compound	system	method	remark	Ga 2p3/2 CLS relative to the substrate component [eV]	Ga 2p3/2 XPS shift due to initial-state effects, measured from the substrate's own peak [eV]	ΔBE_final(Ga 2p3/2) vs. substrate peak [eV]
pristine surface of amorphous InGaZnO<sub>4</sub>	surface Ga atom (bonded to 4 O, and to C of the adsorbate; 0.9 Å below the adsorbate-free surface's top heavy atom) beside intact adsorbed MgCp2, surface concentration Γ = 0.86 nm⁻²	r2SCAN ΔSCF on r2SCAN+rVV10 geometries	its lab check passed, but had no case like this; one small patch, and a learned potential made the glass; partly dissociated, with a bond stretched by over 18%; at best metastable, as a reacted form is lower	-0.20	-0.20	0.00